Formula; Space group; Case; Method; Remark; Result
Cl⁻-induced Ga–N bond scission in the GaN model cluster Ga(OH)2(H2O)-NHGa(OH)2(H2O) in water; -; 3 additional explicit H₂O, etchant at 1 mol L⁻¹, path starting with binding of the new group at the metal center; B3LYP-D4/C-PCM; "this method missed its lab check; the metal has fewer neighbors than in many solids, so may react far more easily than its film; the metal may hold too few waters; ωB97M-V's barriers on metals are below measured ones; forms with a further bridge, which can be much lower, were left out"; G(top) − G(bottom) at 25 °C for the two points that set the ωB97M-V barrier 55.2 kJ/mol
N vacancy in a stack of orthorhombic Hf0.5Zr0.5O2 between TiN(111) electrodes; -; at a depth of 1.2 Å into the electrode from interface 1, bonded to 6 Ti, 6.3×10¹³ cm⁻²; LAK; "one site in one model; far spins add noise; not checked against measurements"; E^f at EF of the metal electrode, vs. N2 molecules 3.08 eV
Ge diffusion in the Σ9 symmetric tilt grain boundary of fcc Au with (221) boundary plane and [1-10] tilt axis; -; -; PBEsol; the same calculation in r2SCAN missed its lab check; "migration barrier of the Ge_Au–V_Au complex in the [1-10] direction 0.24 eV; migration barrier of the Ge_Au–V_Au complex in the [11-4] direction 0.37 eV; Ge interstitial(cy) migration barrier along [1-10] 0.45 eV"
Ni(CO)4(a) → Ni(CO)3(a) + CO(a), NiSi(111), Ni/Si termination; -; -; r2SCAN+rVV10//rev-vdW-DF2; the same calculation in rev-vdW-DF2 missed its lab check; "energy barrier for the surface reaction from the adsorbed initial state 0.21 eV; transition-state energy relative to the gas-phase reactant -1.26 eV"
N on O's site in amorphous Ga-Zn oxide (Ga:Zn = 1:2); -; at an O site originally bonded to Ga at 1.82 Å, Zn at 1.92 Å, Zn at 1.99 Å; HISS; "a learned potential made the glass; not checked against measurements, and a related check on crystals missed; a single hole may be bound too weakly; one site in one model"; "transition level ε(+1/0) measured down from the CBM 2.36 eV; transition level ε(0/−1) measured down from the CBM 0.98 eV; transition level ε(+1/0) measured from the VBM 1.30 eV; transition level ε(0/−1) measured from the VBM 2.68 eV"
Ru(0001) + 4.0 Cl nm⁻² (terrace); -; etch step *RuO3 + *Cl → RuO3Cl(g) (the Ru is an adatom, and takes Cl from the terrace), lateral cell area of 1.01 nm²; RPBE//r2SCAN+rVV10; "not checked against measurements; a structure isn't fully relaxed"; ΔEr to the lowest-energy adsorbed product found 0.80 eV
Br-loss channel forming LaBr2⁻ in DEA to gaseous LaBr3; -; -; B2GP-PLYP-D3(BJ)//ωB97X-D3(BJ); not checked against measurements; Eth (thermochemical, 0 K) 3.26 eV
F at N's lattice site in an m-HfO2(010) stack between TiN(001) electrodes; -; electrode plane in contact with the oxide, interface 1, first shell of 5 Ti, defect coverage 9.4×10¹³ cm⁻²; r²SCAN; "one site in one model; only its sign was checked against measurements"; change in n-type Schottky barrier height, ΔSBH_n (positive with rising EWF) -0.12 eV
Ge-substituted ZrO2 (monoclinic, P21/c) with a Ge cation fraction of 6.25%; -; -2% biaxial strain relative to the polar phase's (111) plane, lowest-energy orientation for this phase, one Zr30Ge2O64 SQS cell; r2SCAN+rVV10; the monoclinic phase is strongly distorted; "CN_eff(Ge) 5.3; mean interatomic distance from Ge to its bonded neighbors 1.895 Å; CN_eff(Zr) 6.2; mean interatomic distance from Zr to its bonded neighbors 2.120 Å; CN_eff(O) 3.1; mean interatomic distance from O to its bonded neighbors 2.102 Å"
cubic Ge; #227; Ga substituting for Ge at an extrinsic stacking fault (ESF) on (111), -1 charge state, referenced to the corresponding site in the bulk; PBEsol on rescaled r2SCAN geometries (VASP); not checked against measurements; "segregation energy in a cubic-stacked layer 1.2 Å from the fault centre 0.019 eV; site energy at 2.0 Å from the fault center (hexagonal stacking) 0.020 eV; site energy at 4.5 Å from the fault center (hexagonal stacking) 0.015 eV"
a shorted capacitor of wurtzite AlN (0001) between Si-ended CoSi2(001) electrodes; -; 8 cation planes thick, fluorite-type CoSi2 strained to fit the film, abrupt single-domain model; PBEsol on r2SCAN+rVV10 geometries; "the same calculation in HSE06 missed its lab check; an electrode reconstructed"; "electron barrier Φe at the interface with negative bound polarization charge 1.15 eV; electron barrier Φe at the interface with positive bound polarization charge 2.21 eV; hole barrier Φh at the interface with negative bound polarization charge 3.10 eV; φBp at the interface where P points from the film into the electrode 2.03 eV"
gas-phase ion-pair formation e⁻ + SnH2(OMe)2 → SnH2(OMe)⁻ + OCH3⁺ (rearranged) + e⁻; -; -; PBE0-D3(BJ)//ωB97X-D3(BJ); not checked against measurements; Eth (thermochemical, 0 K) 8.37 eV
Pca2_1 Hf0.5Zr0.5O2 (111) slab in vacuum (6 cation layers); -; c is the polar axis, cation planes alternate between Hf and Zr, added ion pairs (H⁺ on the negative surface, OH⁻ on the positive), 2 per 1×2 cell of 91 Å²; r2SCAN+rVV10; not checked against measurements; "E_surf (mean of both faces, relative to the crystal and free H2O at 0 K) 1.23 J m-2; E_form from bulk monoclinic P21/c and free molecular H2O at 0 K 327.9 meV per cation; total energy of the corresponding bulk phase relative to the bulk m-phase (P21/c) 38.7 meV per cation; adsorption energy ΔE_ads of H2O on the bare slab, normalized per pair of surface charges added (negative if stabilizing) -2.659 eV"
baddeleyite-type HfO2; -; Sr substituting for Hf (SrHf), N↑ − N↓ equivalent to 1 μB at q = +1 and 0 μB at q = 0, higher-lying local minimum at q = 0; HISS; -; "mass-weighted lattice relaxation ΔQ between the +1 and 0 charge states 3.15 amu^½ Å; largest atomic displacement between the +1 and 0 charge states 0.26 Å"
gas-phase dissociative ionization e⁻ + InH2(SiMe3) → InH2⁺ + SiMe3 + 2 e⁻; -; -; r2SCAN-D4//ωB97X-D3(BJ); not checked against measurements; Eth (thermochemical, 0 K) 9.25 eV
O adatom on freestanding monolayer 2H-WSe2 under 4% biaxial tensile strain; -; -; rev-vdW-DF2; -; ground-state charge for electron chemical potential at midgap 0.00 e
acidic Si–O hydrolysis (cluster: Si(CH3)2F-OSiH3, model for: low-k SiCOH, etchant: aq. H3O⁺); -; 3 extra explicit H2O, [etchant] = 1 M, associative pathway; ωB97M-V/C-PCM//B3LYP-D4; "this method missed its lab check; probably too high, as the hydronium must stay beside the bond"; "G(reactant complex) − G(separated reactants) at 25 °C 40.9 kJ/mol; ΔG_TS1 vs. isolated reactants (Si–O bond making plus 2 H transfers, T = 25 °C) 95.5 kJ/mol; free energy of the product complex with respect to the isolated reactants at 25 °C 59.9 kJ/mol"
gaseous SiCpH3; -; name: (cyclopentadienyl)silane; binary-encounter-Bethe (BEB) theory on Hartree-Fock orbitals with an ωB97M-V threshold; not checked against measurements; "total cross section for ionization by electron impact at 70 eV 15.0 Å²; total cross section for ionization by electron impact at 100 eV 14.4 Å²; total cross section for ionization by electron impact at 200 eV 11.2 Å²; total cross section for ionization by electron impact at 500 eV 6.47 Å²; total cross section for ionization by electron impact at 1000 eV 3.90 Å²"
B diffusion toward the bulk at the tetragonal MoSi2(112) surface with Si termination; -; 1.2 B atoms/nm², from the lowest-energy site within 2.15 Å below the surface to the lowest-energy site at a depth of 2.15–4.3 Å; RPBE on rescaled rev-vdW-DF2 geometries; "not checked against measurements; a lower route may have been missed"; overall activation barrier Ea (not ZPE-corrected) 1.46 eV
diffusion of the Al self-interstitial along the coincidence interface of RhAl(110) with O-terminated α-quartz SiO2(0001); -; 10:6 lattice match, 0° rotation, strains of 0.9% and -1.1% in SiO2; RPBE; "the same calculation in r2SCAN missed its lab check; an idealized interface"; E_segr vs the same defect in bulk RhAl (<0 = bound) -9.16 eV
α-Al2O3; -; diffusion of the Zn_Al-V_Al complex, path: the lowest for long-range travel along one line, charge -4; HSE06; "the pair may not be bound; a rival form or path lies close; not checked against measurements"; "lowest eigenvalue of the saddle-point elastic dipole tensor relative to the orientation-averaged ground state (positive for lattice expansion) -0.1 eV; ΔP2 (ΔP1 ≤ ΔP2 ≤ ΔP3), principal values of the saddle-point elastic dipole minus the orientation-averaged ground-state dipole, positive = expansive 4.6 eV; ΔP_max, largest principal elastic dipole of the transition state after subtracting the orientation-averaged ground-state dipole (positive for dilatation of the crystal) 17.0 eV"
hexagonal ZrPtGa; #189; r2SCAN lattice parameters and atomic positions; r²SCAN; -; average Fermi velocity 5.89 ×10⁵ m/s
isolated C⁰–Na⁰ atom pair; -; lowest state identified, atoms colliding head-on, vs. initial relative kinetic energy; scalar-relativistic r2SCAN; not checked against measurements; "distance of closest approach r0 at E = 1 eV 1.569 Å; distance of closest approach r0 at E = 3 eV 1.455 Å; distance of closest approach r0 at E = 10 eV 1.177 Å; distance of closest approach r0 at E = 30 eV 0.875 Å; distance of closest approach r0 at E = 100 eV 0.620 Å; distance of closest approach r0 at E = 300 eV 0.4345 Å"
gaseous IrCl2Br; -; name: bromodichloroiridium; binary-encounter-Bethe (BEB) theory on Hartree-Fock orbitals with an ωB97M-V threshold; "not checked against measurements; Hartree-Fock's electronic state may differ from DFT's"; "maximum total electron-impact ionization cross section 14.2 Å²; electron energy E_max at peak ionization cross section 73 eV"